Computed values

With PBEsol, we obtain for Rh₂AlGa in R3̄m (SL with (m, n) = (4, 4)) a density of states within about 0.4 eV of the Fermi level of 0.397 states/eV per atom. Calculations on NbFeCo₄ in F4̄3m with mBEEF yield a density of states within about 0.4 eV of the Fermi level of 0.913 states/eV per atom, a spin polarisation near the Fermi level of -49.68 % and a largest spin moment on one atom of 2.895 μB. Calculations on FeCoNi₂ in Pmm2 with LDA (VWN) yield a density of states within about 0.4 eV of the Fermi level of 0.935 states/eV per atom, a spin polarisation near the Fermi level of -37.71 % and a largest spin moment on one atom of 2.691 μB. With vdW-DF, we obtain for Mn₄Fe₂AlGa in Pmmm (SL with (m, n) = (2, 2)) a density of states within about 0.4 eV of the Fermi level of 0.873 states/eV per atom, a spin polarisation near the Fermi level of 10.34 % and a largest spin moment on one atom of 1.936 μB. With r²SCAN, we obtain for UPS in P4/nmm a density of states within about 0.4 eV of the Fermi level of 0.848 states/eV per atom, a spin polarisation near the Fermi level of 80.28 % and a largest spin moment on one atom of 2.398 μB. As measured, UPS (P4/nmm) has an ordered moment of 1.6 μB (ZrSiS type, for U). Calculations on Pd4Ag2AlGa in Pmmm (1 + 1 superlattice) with SG4 yield a density of states within about 0.4 eV of the Fermi level of 0.298 states/eV per atom. With LDA, we obtain for tantalum disulfide in R3̄m a density of states within about 0.4 eV of the Fermi level of 0.476 states/eV per atom. Calculations on Mg₄RhNiAuAg in R3m (SL with (m, n) = (1, 1)) with v2-sregTM yield a density of states within about 0.4 eV of the Fermi level of 0.447 states/eV per atom. With PBEsol, we obtain for MoRuCo in P63/mmc (remark: doubtful: the average over energy may be far from the value at the Fermi level itself, and can even change the other way) a density of states within about 0.4 eV of the Fermi level of 0.757 states/eV per atom. With PBEsol, we obtain for Ca₂Pd₂Ga in Fdd2 a density of states within about 0.4 eV of the Fermi level of 0.455 states/eV per atom. With r²SCAN, we obtain for Zr₂Al₃ in Fdd2 a density of states within about 0.4 eV of the Fermi level of 0.534 states/eV per atom. Calculations on HgBiAs in R3m with OFR2 yield a density of states within about 0.4 eV of the Fermi level of 0.306 states/eV per atom. With r²SCAN, we obtain for BaSrCoGe in Pm (1 + 1 superlattice) a density of states within about 0.4 eV of the Fermi level of 1.056 states/eV per atom. With PBEsol, we obtain for SrCaNi₂Sn₂Ge₄ in Amm2 (SL with (m, n) = (1, 1)) a density of states within about 0.4 eV of the Fermi level of 0.359 states/eV per atom. With MGGAC, we obtain for half-Heusler YbPdSb a density of states within about 0.4 eV of the Fermi level of 0.696 states/eV per atom. Calculations on WFePt₂ in P4/mmm with AM05 yield a density of states within about 0.4 eV of the Fermi level of 0.692 states/eV per atom, a spin polarisation near the Fermi level of -32.76 % and a largest spin moment on one atom of 2.911 μB. Calculations on La2MnRh2 in Immm with PBEsol yield a density of states within about 0.4 eV of the Fermi level of 0.846 states/eV per atom, a spin polarisation near the Fermi level of -28.25 % and a largest spin moment on one atom of 3.350 μB. With r²SCAN, we obtain for Hf2CuPd in P4mm (1 + 1 superlattice) a density of states within about 0.4 eV of the Fermi level of 0.500 states/eV per atom. Calculations on Ti₅V in P6̄2m with r²SCAN (remark: doubtful: a missing or small moment may come from starting with too little spin, or none) yield a density of states within about 0.4 eV of the Fermi level of 1.347 states/eV per atom. With HISS, we obtain for Sr3Pb3Sn2O2 in R-3m (2 + 2 superlattice) a density of states within about 0.4 eV of the Fermi level of 0.223 states/eV per atom. Calculations on SrAu₂Sn₂ in P4/nmm with r²SCAN yield a density of states within about 0.4 eV of the Fermi level of 0.401 states/eV per atom. Calculations on MnCoPt2 in P4/mmm with HSE06 (remark: not the ground state) yield a density of states within about 0.4 eV of the Fermi level of 0.337 states/eV per atom, a spin polarisation near the Fermi level of -28.11 % and a largest spin moment on one atom of 4.158 μB. With PBEsol, we obtain for YLu in P3̄m1 (SL with (m, n) = (4, 4)) a density of states within about 0.4 eV of the Fermi level of 1.558 states/eV per atom. With rVV10, we obtain for NbSeS in R3m (SL with (m, n) = (1, 1)) a density of states within about 0.4 eV of the Fermi level of 0.737 states/eV per atom, a shear modulus (Hill average) of 25.63 GPa, a Young's modulus (Hill average) of 65.53 GPa, an elastic constant C11 of 151.4 GPa, an elastic constant C12 of 52.24 GPa and an elastic constant C13 of 11.68 GPa.